crystal & symmetry & method & remark & energy of mixing from V6NiP and V6CuP in the P3 structure [meV/atom] \\
\hline
V18CuNi2P3 & P3 & r²SCAN+rVV10 & doubtful: it includes the strain energy of another functional's geometry & -0.823 \\